Simulation summary

ordered Sr2Ir2GaSi0.5Ge0.5 (space group I4mm) / DFT (LDA) / density of states N(E) averaged over approximately EF ± 0.4 eV 0.488 states/eV per atom
Y2Cu4Bi5 (space group I4/mmm) / TASK / density of states N(E) averaged over approximately EF ± 0.4 eV 0.296 states/eV per atom
Ti2Co3Si (space group P6_3/mmc) / rMS-RPBEl / density of states N(E) averaged over approximately EF ± 0.4 eV 0.968 states/eV per atom
BaIn (space group Cmcm) / DFT (PBEsol) / density of states N(E) averaged over approximately EF ± 0.4 eV 0.798 states/eV per atom / E − E(P-1) 37.04 meV per atom
YRu4Sn6 (space group I-42m) / DFT (r2SCAN) / density of states N(E) averaged over approximately EF ± 0.4 eV 0.556 states/eV per atom
Ti6C3N2 (space group C2/m) / vdW-DF / density of states N(E) averaged over approximately EF ± 0.4 eV 0.369 states/eV per atom
ordered Hf0.5Zr0.5V3N4 (space group Fmmm) / DFT (PBEsol) / density of states N(E) averaged over approximately EF ± 0.4 eV 0.756 states/eV per atom
Hf2MnAu9 (space group P4/mmm), on the lattice of Nb2MnAu9 / DFT (LDA) / density of states N(E) averaged over approximately EF ± 0.4 eV 0.851 states/eV per atom / spin polarization around the Fermi energy -20.30 % / largest single-site spin moment (m_max) 4.170 Bohr magnetons
La8P3NS3 (space group R-3m), -1% biaxial strain in the (10-10) plane / DFT (PBEsol) / density of states N(E) averaged over approximately EF ± 0.4 eV 0.597 states/eV per atom / ΔE vs. the undeformed cell 1.999 meV per atom / avg. in-plane stress (+ = tension) -1.210 GPa
TiFe4Al8 (space group I4/mmm), at 5 GPa / WC / density of states N(E) averaged over approximately EF ± 0.4 eV 0.585 states/eV per atom / spin polarization around the Fermi energy -13.05 % / largest single-site spin moment (m_max) 1.232 Bohr magnetons
CoNiSi2 (space group Pmn2_1), [010], [001] shear strain component = +5.4% / BEEF-vdW / density of states N(E) averaged over approximately EF ± 0.4 eV 0.422 states/eV per atom
Ti2Ir3Ru3 (space group P-3m1) / DFT (r2SCAN) / density of states N(E) averaged over approximately EF ± 0.4 eV 0.955 states/eV per atom / modulus of rigidity (Hill average) 110.2 GPa / Young's modulus (Voigt–Reuss–Hill average) 292.0 GPa / elastic stiffness coefficient c11 442.5 GPa / elastic stiffness coefficient c12 226.8 GPa / elastic stiffness coefficient c13 182.2 GPa
Hf4AlC3 (space group P63/mmc) / DFT (r2SCAN) / density of states N(E) averaged over approximately EF ± 0.4 eV 0.208 states/eV per atom
Si7C5Ge2 (space group R3m) / DFT (LDA) / density of states N(E) averaged over approximately EF ± 0.4 eV 0.182 states/eV per atom
Sn2Si4C3Ge3 (space group Pmm2) / AM05 / density of states N(E) averaged over approximately EF ± 0.4 eV 0.055 states/eV per atom
Ruddlesden–Popper Sr3V2O7 (space group I4/mmm), at 4.5 GPa / DFT (LDA) / density of states N(E) averaged over approximately EF ± 0.4 eV 0.312 states/eV per atom / largest single-site spin moment (m_max) 0.000 Bohr magnetons